Within r2SCAN, Si at the Σ13 (510)[001] symmetric tilt grain boundary in bcc W (most stable interstitial site, one solute atom per 0.77 nm²) (remark: this method missed its lab check) is found to have an impurity segregation energy with respect to the substitutional position in bulk W (negative = attractive) of -2.09 eV.